Simulation summary

HSE06 hybrid DFT predicts that AgMn2InTe4 in I-42m (+0.75% biaxial strain in the (001) plane) has a unit-cell edge length a of 6.517 Å, a cell length c of 12.59 Å, a density of 5.235 g/cm³, an average nearest-neighbor distance ⟨dNN⟩ of 2.778 Å, a distance from indium to the closest atom in its first coordination shell of 2.808 Å and a distance from In to its farthest first-shell neighbor of 2.808 Å.
DFT (PBEsol) predicts that Mn5Si in Cmmm (at 6 GPa) has a unit-cell edge length a of 3.855 Å, a b of 8.355 Å, a cell length c of 3.860 Å, a density of 8.089 g/cm³, an average nearest-neighbor distance ⟨dNN⟩ of 2.373 Å and a distance from manganese to the closest atom in its first coordination shell of 2.366 Å.
HSE06+D3 predicts that IBrCl2 in P-1, No. 2 has a unit-cell edge length a of 5.617 Å, a b of 6.031 Å, a cell length c of 8.822 Å, a density of 3.264 g/cm³, an average nearest-neighbor distance ⟨dNN⟩ of 2.476 Å and a distance from bromine to the closest atom in its first coordination shell of 2.497 Å.
HSE06 hybrid DFT gives ordered SrAgP0.5As0.5 in P-6m2, No. 187 a unit-cell edge length a of 4.485 Å, a cell length c of 8.354 Å, a density of 5.671 g/cm³, an average nearest-neighbor distance ⟨dNN⟩ of 2.829 Å, a distance from strontium to the closest atom in its first coordination shell of 3.308 Å and a distance from Sr to its farthest first-shell neighbor of 3.345 Å.
HSE06 hybrid DFT predicts that CsAsH in P-1, No. 2 has a unit-cell edge length a of 12.38 Å, a b of 5.678 Å, a cell length c of 5.214 Å, a density of 3.785 g/cm³, an average nearest-neighbor distance ⟨dNN⟩ of 2.060 Å and a mean bond length at the Cs site for 3-fold coordination of 3.113 Å.
r2SCAN+rVV10 predicts that HgSiTe in P3m1, No. 156 has a unit-cell edge length a of 3.994 Å, a density of 7.891 g/cm³, an average nearest-neighbor distance ⟨dNN⟩ of 2.780 Å and a mean bond length at the Si site for 6-fold coordination of 2.791 Å.
r2SCAN meta-GGA gives YZr2N3 in I4/mmm, No. 139 (+1% biaxial strain in the (001) plane) a unit-cell edge length a of 3.344 Å, a cell length c of 13.95 Å, a density of 6.670 g/cm³, an average nearest-neighbor distance ⟨dNN⟩ of 2.280 Å, a distance from yttrium to the closest atom in its first coordination shell of 2.365 Å and a distance from Y to its farthest first-shell neighbor of 2.391 Å.
Experimentally, ZrAl (Cmcm) has a density of 5.02 g/cm³ (X-ray density, Guinier X-ray diffraction). r2SCAN meta-GGA gives ZrAl in P4/mmm, No. 123 a unit-cell edge length a of 3.038 Å, a cell length c of 4.164 Å, a density of 5.106 g/cm³ and an average nearest-neighbor distance ⟨dNN⟩ of 2.992 Å.
DFT (PBEsol) predicts that PtNi5 in P-6m2, No. 187 (+0.75% biaxial strain in the (0001) plane) has a unit-cell edge length a of 2.584 Å, a cell length c of 12.02 Å, a density of 11.67 g/cm³, an average nearest-neighbor distance ⟨dNN⟩ of 2.456 Å, a distance from platinum to the closest atom in its first coordination shell of 2.584 Å and a distance from Pt to its farthest first-shell neighbor of 2.636 Å.
r2SCAN meta-GGA predicts that FeNi2MgN in P4/mmm, No. 123 has a unit-cell edge length a of 3.856 Å, a cell length c of 3.753 Å, a density of 6.295 g/cm³, an average nearest-neighbor distance ⟨dNN⟩ of 2.060 Å and a mean bond length at the Mg site for 12-fold coordination of 2.702 Å.
In experiments on ScI3 (R-3), a = 7.149, c = 20.401 Å (BiI3 type) and the density is 4.7 g/cm³. r2SCAN+D3(BJ) predicts that scandium(III) iodide in R-3, No. 148 has a unit-cell edge length a of 7.191 Å, a cell length c of 20.51 Å, a density of 4.618 g/cm³, an average nearest-neighbor distance ⟨dNN⟩ of 2.883 Å, a distance from iodine to the closest atom in its first coordination shell of 2.883 Å and a distance from I to its farthest first-shell neighbor of 2.883 Å.
r2SCAN meta-GGA predicts that Ti3Mo2 in R-3m, No. 166 has a unit-cell edge length a of 4.494 Å, a cell length c of 13.90 Å, a density of 6.878 g/cm³, an average nearest-neighbor distance ⟨dNN⟩ of 2.641 Å, a distance from titanium to the closest atom in its first coordination shell of 2.672 Å and a distance from Ti to its farthest first-shell neighbor of 3.209 Å.